DFT results

VRh2Ga (space group I4/mmm), (100) surface, slab thickness = 7.8 Å by HISS => magnetic moment 0.45 Bohr magnetons per atom
Mn2CoFe3 (space group P-3m1) by DFT (PBEsol) => magnetic moment 1.77 Bohr magnetons per atom
RhCo5Ni2 (space group Pmmn), (100) surface, slab thickness = 4.0 Å by r2SCAN meta-GGA => magnetic moment 1.55 Bohr magnetons per atom
GdFe2B2 (space group I4/mmm), (100) surface, slab thickness = 5.4 Å by HSE06 hybrid DFT => magnetic moment 2.18 Bohr magnetons per atom
CeTeCl (space group P4/nmm) by TM => magnetic moment 0.33 Bohr magnetons per atom
TiMnSb (space group Pnma), (010) surface, slab thickness = 7.6 Å by DFT-LDA (remark: doubtful) => magnetic moment 0.69 Bohr magnetons per atom
Mn5FeCo6 (space group Cmmm), (010) surface, 17.9 Å film by HSE06 hybrid DFT => magnetic moment 2.56 Bohr magnetons per atom
Co3Pt2Al (space group P4/mmm) by rev-vdW-DF2 => magnetic moment 0.71 Bohr magnetons per atom
Cu3Au-type MnPt3 by LDA (VWN) => magnetic moment 1.03 Bohr magnetons per atom [experimental value: saturation moment per atom = 1.03 μB (Cu3Au type, 77 K)]
PtNi5 (space group P4/mmm), (110) surface, slab thickness = 10.9 Å by HSE06 hybrid DFT => magnetic moment 0.81 Bohr magnetons per atom
MnSn (space group P6/mmm), (10-11) surface, slab thickness = 10.6 Å by r2SCAN meta-GGA => magnetic moment 1.63 Bohr magnetons per atom
PuOs2Si2 (space group I4/mmm), (100) surface, slab thickness = 6.1 Å by DFT-LDA => magnetic moment 1.05 Bohr magnetons per atom